single Cu adatom on I-covered Pt(111) (θ_I = 0.25 ML) / RPBE (remark: the same calculation in r2SCAN+rVV10 missed its lab check on metal adatoms; the added element's arrangement is assumed) / adsorption energy from the free atom (negative if bound) -3.075 eV
a single Co adatom on Cu(111) with a quarter monolayer of N / RPBE (remark: the same calculation in r2SCAN+rVV10 missed its lab check on metal adatoms; the adatom is metastable, as it's lower once it enters or rearranges the surface; functionals disagree on its spin; the added element's arrangement is assumed) / adsorption energy from the free atom (negative if bound) -4.663 eV
a single Na adatom on Si(111), with one Cl on each top Si atom / HSE06+D3(BJ)//r2SCAN+rVV10 (remark: the same calculation in r2SCAN+rVV10 missed its lab check on metal adatoms; the program warned about an electronic state; may depend on the cell and k-mesh) / adsorption energy from the free atom (negative if bound) -2.031 eV
a single Pb adatom on Au(100) / RPBE (remark: the same calculation in r2SCAN+rVV10 missed its lab check on metal adatoms) / adsorption energy from the free atom (negative if bound) -3.205 eV
Fe adatom on Zr(0001) / RPBE (remark: the same calculation in r2SCAN+rVV10 missed its lab check on metal adatoms; the adatom is metastable, as it's lower once it enters or rearranges the surface; the program warned about an electronic state; functionals disagree on its spin; the slab's magnetism may be an artefact) / adsorption energy from the free atom (negative if bound) -3.610 eV